| formula | method | remark | result |
|---|---|---|---|
| amorphous Sn58In24Ga18 oxide | r²SCAN+rVV10 | a learned potential made the glass; this method failed its lab check; its conductivities tend to be low | diffuson thermal conductivity (Allen-Feldman) at 300 K 0.794 W/(m K); α(300 K) 0.323 mm²/s |
| melt-quenched amorphous Ge<sub>31</sub>Si<sub>20</sub>S<sub>40.2</sub>Se<sub>8.8</sub> | r²SCAN+D3 | a learned potential made the glass | calculated gap without tail states 1.786 eV |